tmm adsorbed on Ru(10-11) (tmm: trimethylenemethane) was studied in optB88-vdW//rev-vdW-DF2 (remark: the same calculation in rev-vdW-DF2 missed its lab check), where its energy of formation from CH4(g) and H2(g) equals 2.12 eV.

MoH2Cp adsorbed on Mo(321) was studied in RPBE//rev-vdW-DF2 (remark: the same calculation in rev-vdW-DF2 missed its lab check), where its reaction energy of formation from solid molybdenum, gaseous CH4 and gaseous H2 equals 4.76 eV.

Within HSE06, substitutional N at the O site in low-density amorphous InGaZnO4 (ρ = 5.53 g/cm³) (at an O site originally bonded to Zn at 2.07 Å, In at 2.09 Å, In at 2.15 Å, Zn at 2.17 Å, Fermi level at the conduction band minimum, against ½N2 and ½O2) (remark: a learned potential made the glass; not checked against measurements, and a related check on crystals missed; one site in one model) is found to have a formation energy in charge state +1 of 5.77 eV and a formation energy in charge state -1 of 4.01 eV.

CH2OH adsorbed on Rh(111) precovered with 3.0 CH2CHCH2 per nm² (1.01 nm² cell) was studied in rev-vdW-DF2 (remark: this method missed its lab check on clean surfaces), where its ΔEf (vs. CH4(g), H2O(g), H2(g)) equals 1.12 eV and its adsorption energy relative to that on the clean surface (positive = destabilized) equals 0.22 eV.